DFT results

SiH3F2NOS (space group P-1), under 0.5 GPa pressure by rVV10 -> conduction-band effective mass 1.11 mₑ